Al4Sb3As (space group P-43m), F-for-Sb substitution (F_{Sb}), an ordered alloy, with the pure elements as reservoirs by r2SCAN+rVV10 with HSE06 band edges (remark: not checked against measurements) -> formation energy with Fermi level in mid gap -2.09 eV, most stable charge with Fermi level in mid gap 0.00 e
wurtzite CdS (P6₃mc) in which Al replaces 6.25% of the Cd atoms, a dopant density of 1.2×10²¹ cm⁻³, periodic array of neutral dopants, at the undoped r2SCAN+rVV10 lattice, no spin-orbit coupling by r²SCAN (remark: not checked against measurements; the Fermi level is uncertain) -> Fermi level above the conduction band edge 1.318 eV
TiN(111) with NH adsorbed at 100% of the lattice positions that the next N atoms would occupy, Cl atom (bonded to Al; accepting 2 H bonds from N) of intact adsorbed AlMe2Cl, coverage 1.08 per nm² by r2SCAN on r2SCAN+rVV10 geometries (remark: an idealized termination; a bond of the surface opens; the hole is probably overscreened in this small cell) -> Bader charge of Cl (with the core hole, counting its charge) -0.04 e, adsorbate's gain of Bader electrons with the core hole (which overstates the charge transfer) 0.23
an extra Pd atom in amorphous W64B20N16, relaxed from the largest voids, mean over sites by r²SCAN (remark: a learned potential made the glass) -> Bader charge of Pd (at rest) -0.57 e, Bader volume of Pd (at rest) 15.9 Å³, magnetic moment of Pd (at rest) 0 μB, distance from Pd to its nearest atom (at rest) 2.21 Å
non-crystalline In–Ga–Zn oxide with [In]:[Ga]:[Zn] = 3:2:1, O atom (neighbours Ga at 1.85 Å (which has 4 O), In at 2.12 Å (5 O), In at 2.25 Å (6 O)), defect-free, quenched sample 8, 1 eV broadening, energy scale calibrated to ZnO's measured peak by LAK with a full core hole on r2SCAN geometries (remark: not checked against measurements; a learned potential made the glass) -> peak cross-section of the O K-edge absorption (1st of 4 peaks) 0.99 Mb, peak cross-section of the O K-edge absorption (2nd of 4 peaks) 0.78 Mb, peak cross-section of the O K-edge absorption (3rd of 4 peaks) 0.70 Mb, peak cross-section of the O K-edge absorption (4th of 4 peaks) 0.37 Mb
β-gallium oxide (space group C2/m), pair made of a Ca-for-Ga substitution and a Zn-for-Ga substitution (Ca_{Ga}–Zn_{Ga}), charge -1, spin 1/2, on the Ga site with 4 O at a mean 1.84 Å and the Ga site with 6 O at a mean 2.00 Å, about C1 symmetry, nucleus: Ga with 4 O at 1.81 to 1.86 Å, 1.86 Å from the atom with the most spin by PBEsol on HSE06 geometries -> quadrupole coupling eQVzz/h of ⁶⁹Ga 24.3 MHz, net spin on the atom (in its Voronoi cell) -0.003 electrons
reaction Al(N(CH3)2)3* → Al(N(CH3)2)2* + N(CH3)2* on Al-terminated θ-CuAl2(001) precovered with 3.3 (Cp) per nm², 1.83 nm² cell by optB88-vdW//rev-vdW-DF2 (remark: the same calculation in rev-vdW-DF2 missed its lab check on clean surfaces' barriers; the surface itself rearranges; the layer rearranges into a higher form than its reference, and a lower one may exist; the search may have missed a lower arrangement of the layer; it binds differently on the clean surface) -> energy of the transition state less that on the clean surface, both relative to the gas 2.27 eV
CF4 on the clean bixbyite Y2O3(111) surface, coverage 0.52 per nm², intact by r2SCAN+rVV10 -> shortest bond from adsorbate F to surface Y 2.78 Å, largest change in C-F bond length on adsorption -0.019 Å
bare (-111) surface of monoclinic HfO2, surface Hf atom (bonded to 6 O, and to F of the adsorbate; 1.6 Å below the adsorbate-free surface's top heavy atom; one of 3 alike) beside the adsorbed product of the step WF5* → WF4* + F* (earlier: WF6 dissociates at its bond to F), coverage 0.76 per nm² by r2SCAN ΔSCF on r2SCAN+rVV10 geometries (remark: its lab check passed, but had no case like this; its calibration, in a metal, may not carry over; the product may have lower forms; less sure for a transition metal in a compound) -> core-level Hf 4f7/2 binding energy (from the vacuum level of the adsorbate-free surface, calibrated to one measured line) 21.80 eV
non-crystalline In–Ga–Zn oxide with [In]:[Ga]:[Zn] = 10:1:1, O atom (neighbours In at 2.08 Å (which has 5 O), In at 2.18 Å (5 O), In at 2.25 Å (4 O), In at 2.37 Å (5 O); 2.96 Å from the defect) at an O vacancy holding one H (charge +1; as H on metal; the missing O was bonded to 2 In and 1 Ga; nearest metals In at 1.8 Å, In at 2.2 Å, Ga at 2.8 Å, In at 3.2 Å and In at 3.6 Å) by r2SCAN ΔSCF (remark: not checked against measurements; a learned potential made the glass; without the cell's charged background, about 0.2 eV higher per unit of positive charge) -> core-level O 1s binding-energy shift (relative to its element's mean in the defect-free film) 0.18 eV
Zr at the coincidence interface of Cu(111) with Al-terminated α-Al2O3(0001), most stable site, one solute atom per 0.72 nm², matched at 13:4 surface cells, rotated by 13.9°, Al2O3 strained by -4.2% and -4.2% by r²SCAN (remark: an idealized interface, with no sites tried inside the Al2O3) -> shortest Zr-O distance from the solute 2.28 Å, shortest Zr-Cu distance from the solute 2.85 Å, shortest Zr-Al distance from the solute 2.96 Å, Bader charge of the Zr solute 1.89 e, Voronoi volume of the Zr solute 14.3 Å³
baddeleyite (zirconia), Te-for-O substitution (Te_{O}), charge -1, spin 1/2, on the O site with 3 Zr at a mean 2.09 Å, about C1 symmetry, nucleus: Zr with 7 O at 2.06 to 2.26 Å, 3.22 Å from the atom with the most spin by PBEsol on HSE06 geometries (remark: hardly checked against measurements for such a metal; much of the isotropic part may be the PAW potential's error; the isotropic part is numerically unsure by about 3 MHz; the orbital term is left out, and may be large; the isotropic part lacks core polarization) -> isotropic ⁹¹Zr hyperfine coupling a 8.68 MHz
bimolecular gas-phase exchange MoO2Cl2 + SiF4 → MoO2ClF + SiClF3 by ωB97M-V//ωB97X-D3(BJ) (remark: not checked against measurements) -> reaction enthalpy at 298 K 52.1 kJ/mol, Gibbs energy of reaction at 100 °C and 1 bar 45.2 kJ/mol, Gibbs energy of reaction at 200 °C and 1 bar 43.2 kJ/mol, Gibbs energy of reaction at 300 °C and 1 bar 41.2 kJ/mol, Gibbs energy of reaction at 400 °C and 1 bar 39.2 kJ/mol
3R-molybdenum disulfide, Ca-for-Mo substitution (Ca_{Mo}) by r2SCAN+rVV10 with HSE06 band edges (remark: such peaks were too low in GaN) -> emission peak if radiative (hole capture at charge -2) 0.70 eV
non-crystalline In–Ga–Zn oxide with [In]:[Ga]:[Zn] = 2:1:3, Ga atom (bonded to 4 O; 3.81 Å from the defect) at interstitial H (charge -1; as a hydroxyl; nearest metals Zn at 2.5 Å, Zn at 2.6 Å, In at 2.8 Å, Ga at 3.0 Å and In at 3.2 Å) by r²SCAN (remark: such values missed their lab check; a learned potential made the glass; it may ionize in a larger cell; metals trap two of the electrons, and in HSE06 such forms are almost never as stable as charge +1; includes a lasting rearrangement of the glass) -> quadrupole coupling C_Q of ⁷¹Ga 16.1 MHz, field-gradient asymmetry η 0.84
sphalerite zinc telluride, Ni-for-Zn substitution (Ni_{Zn}), net spin 2 μB at charge 0 and 1 μB at charge -1 by HSE -> mass-weighted displacement ΔQ between the charge states (0/-1) 2.88 amu^½ Å, largest displacement of an atom between the charge states (0/-1) 0.12 Å